Simulation summary

* LaYNb2O8 [I-4]: SevenNet-l3i5 (machine-learned potential) heat of formation -3.09 eV atom⁻¹